We ran r²SCAN on Se2Sr (space group I4/mcm, #140) and found that its volume is 28 Å³ per atom.

When In3WO6 (space group P2/m) is calculated with r²SCAN, the net moment is 0.0 μB per atom.

We ran r²SCAN on BaRuF5 (space group P212121) and found that its volume is 14 Å³ per atom.

When InNb6Se5Te3 (space group P-6, #174) is calculated with PBEsol+DMFT at 600 K with a fixed double counting, the magnetic ions' share of the states at the poorer edge of the gap by DMFT, taken as 0 if there is no gap or a wide band sets it is 0.00 %.